DFT results

tetragonal Mg5Si3 (I4/mcm) | r²SCAN | states at the Fermi level 0.30 per eV per atom